Calculated properties

Task: estimate the r2SCAN shifted to the HSE06 gap result for Fr3RbTe2O8 in P-3m1.
Answer: optical absorption edge at 1 μm⁻¹ (direct transitions only) 5.13 eV, computed excess of the optical onset over the energy gap 0.42 eV, optical absorption edge at 10 μm⁻¹ (direct transitions only) 5.50 eV, direct-transition absorption coefficient α(589 nm) 0.00 per μm and ideal solar conversion efficiency of a 0.5 micron thick PV cell without phonon-assisted absorption 0.0 %

Q: What does r2SCAN shifted to the HSE06 gap give for AuAsO4 in C2/c, #15?
A: The optical absorption edge at 1 μm⁻¹ (direct transitions only) is 3.93 eV, the computed excess of the optical onset over the energy gap is 0.21 eV, the optical absorption edge at 10 μm⁻¹ (direct transitions only) is 4.34 eV, the direct-transition absorption coefficient α(589 nm) is 0.00 per μm and the ideal solar conversion efficiency of a 0.5 micron thick PV cell without phonon-assisted absorption is 0.1 %.

Task: estimate the r2SCAN+U shifted to the HSE06 gap result for FeF4 (iron tetrafluoride) in P2_12_12_1, #19.
Answer: optical absorption edge at 1 μm⁻¹ (direct transitions only) 3.19 eV, computed excess of the optical onset over the energy gap 0.04 eV, optical absorption edge at 10 μm⁻¹ (direct transitions only) 3.53 eV, direct-transition absorption coefficient α(589 nm) 0.00 per μm and ideal solar conversion efficiency of a 0.5 micron thick PV cell without phonon-assisted absorption 2.8 %

Task: estimate the r2SCAN shifted to the HSE06 gap result for Cs2SO4 (cesium sulfate) in Pnma, #62.
Answer: optical absorption edge at 1 μm⁻¹ (direct transitions only) 8.01 eV, computed excess of the optical onset over the energy gap 0.99 eV, optical absorption edge at 10 μm⁻¹ (direct transitions only) 8.14 eV, direct-transition absorption coefficient α(589 nm) 0.00 per μm and ideal solar conversion efficiency of a 0.5 micron thick PV cell without phonon-assisted absorption 0.0 %

Q: What does r2SCAN+U shifted to the HSE06 gap give for Ta2CrO5N in C2/m, #12?
A: The optical absorption edge at 1 μm⁻¹ (direct transitions only) is 3.56 eV, the computed excess of the optical onset over the energy gap is 0.42 eV, the optical absorption edge at 10 μm⁻¹ (direct transitions only) is 3.82 eV, the direct-transition absorption coefficient α(589 nm) is 0.00 per μm and the ideal solar conversion efficiency of a 0.5 micron thick PV cell without phonon-assisted absorption is 1.1 %.

Q: What does r2SCAN shifted to the HSE06 gap give for K3Er2TmO6 in C2/m (remark: 4f levels left out)?
A: The optical absorption edge at 1 μm⁻¹ (direct transitions only) is 5.75 eV, the computed excess of the optical onset over the energy gap is 0.09 eV, the optical absorption edge at 10 μm⁻¹ (direct transitions only) is 5.94 eV, the direct-transition absorption coefficient α(589 nm) is 0.00 per μm and the ideal solar conversion efficiency of a 0.5 micron thick PV cell without phonon-assisted absorption is 0.0 %.

Q: What does r2SCAN+U+rVV10 shifted to the HSE06 gap give for Pb3MnCl8 in C222?
A: The optical absorption edge at 1 μm⁻¹ (direct transitions only) is 3.64 eV, the computed excess of the optical onset over the energy gap is 0.08 eV, the optical absorption edge at 10 μm⁻¹ (direct transitions only) is 3.98 eV, the direct-transition absorption coefficient α(589 nm) is 0.00 per μm and the ideal solar conversion efficiency of a 0.5 micron thick PV cell without phonon-assisted absorption is 0.7 %.

Task: estimate the r2SCAN+rVV10 shifted to the HSE06 gap result for C6H6KNaO7 in P-1, #2.
Answer: optical absorption edge at 1 μm⁻¹ (direct transitions only) 6.65 eV, computed excess of the optical onset over the energy gap 0.16 eV, optical absorption edge at 10 μm⁻¹ (direct transitions only) 7.33 eV, direct-transition absorption coefficient α(589 nm) 0.00 per μm and ideal solar conversion efficiency of a 0.5 micron thick PV cell without phonon-assisted absorption 0.0 %

Q: What does r2SCAN shifted to the HSE06 gap give for BaCu4TiO17P4 in P42_12, #90?
A: The optical absorption edge at 1 μm⁻¹ (direct transitions only) is 4.28 eV, the computed excess of the optical onset over the energy gap is 0.06 eV, the optical absorption edge at 10 μm⁻¹ (direct transitions only) is 4.38 eV, the direct-transition absorption coefficient α(589 nm) is 0.00 per μm and the ideal solar conversion efficiency of a 0.5 micron thick PV cell without phonon-assisted absorption is 0.0 %.

Q: What does r2SCAN shifted to the HSE06 gap give for ZnCaOSe in Pca2_1, #29?
A: The optical absorption edge at 1 μm⁻¹ (direct transitions only) is 3.15 eV, the computed excess of the optical onset over the energy gap is 0.10 eV, the optical absorption edge at 10 μm⁻¹ (direct transitions only) is 4.08 eV, the direct-transition absorption coefficient α(589 nm) is 0.00 per μm and the ideal solar conversion efficiency of a 0.5 micron thick PV cell without phonon-assisted absorption is 3.2 %.

Q: What does r2SCAN+U shifted to the HSE06 gap give for MoCrO4Cl in C2/m, #12?
A: The optical absorption edge at 1 μm⁻¹ (direct transitions only) is 3.91 eV, the computed excess of the optical onset over the energy gap is 0.04 eV, the optical absorption edge at 10 μm⁻¹ (direct transitions only) is 4.23 eV, the direct-transition absorption coefficient α(589 nm) is 0.00 per μm and the ideal solar conversion efficiency of a 0.5 micron thick PV cell without phonon-assisted absorption is 0.1 %.

Q: What does r2SCAN shifted to the HSE06 gap give for RhNaCs2H6 in P-3m1, #164?
A: The optical absorption edge at 1 μm⁻¹ (direct transitions only) is 4.70 eV, the computed excess of the optical onset over the energy gap is 0.29 eV, the optical absorption edge at 10 μm⁻¹ (direct transitions only) is 5.20 eV, the direct-transition absorption coefficient α(589 nm) is 0.00 per μm and the ideal solar conversion efficiency of a 0.5 micron thick PV cell without phonon-assisted absorption is 0.0 %.

Task: estimate the r2SCAN shifted to the HSE06 gap result for TaTiBiO6 in P-31c, #163.
Answer: optical absorption edge at 1 μm⁻¹ (direct transitions only) 3.42 eV, computed excess of the optical onset over the energy gap 0.44 eV, optical absorption edge at 10 μm⁻¹ (direct transitions only) 4.20 eV, direct-transition absorption coefficient α(589 nm) 0.00 per μm and ideal solar conversion efficiency of a 0.5 micron thick PV cell without phonon-assisted absorption 1.4 %

Q: What does r2SCAN shifted to the HSE06 gap give for PuCaNaF6 in P3, #143?
A: The optical absorption edge at 1 μm⁻¹ (direct transitions only) is 3.64 eV, the computed excess of the optical onset over the energy gap is 0.02 eV, the optical absorption edge at 10 μm⁻¹ (direct transitions only) is 7.77 eV, the direct-transition absorption coefficient α(589 nm) is 0.00 per μm and the ideal solar conversion efficiency of a 0.5 micron thick PV cell without phonon-assisted absorption is 0.4 %.

Q: What does r2SCAN+rVV10 shifted to the HSE06 gap give for Ga2MgI8 in C2/m, #12?
A: The optical absorption edge at 1 μm⁻¹ (direct transitions only) is 2.97 eV, the computed excess of the optical onset over the energy gap is 0.19 eV, the optical absorption edge at 10 μm⁻¹ (direct transitions only) is 3.89 eV, the direct-transition absorption coefficient α(589 nm) is 0.00 per μm and the ideal solar conversion efficiency of a 0.5 micron thick PV cell without phonon-assisted absorption is 4.7 %.

Q: What does r2SCAN shifted to the HSE06 gap give for Pb2NaKF6 in P2_1/c, #14?
A: The optical absorption edge at 1 μm⁻¹ (direct transitions only) is 5.92 eV, the computed excess of the optical onset over the energy gap is 0.97 eV, the optical absorption edge at 10 μm⁻¹ (direct transitions only) is 6.08 eV, the direct-transition absorption coefficient α(589 nm) is 0.00 per μm and the ideal solar conversion efficiency of a 0.5 micron thick PV cell without phonon-assisted absorption is 0.0 %.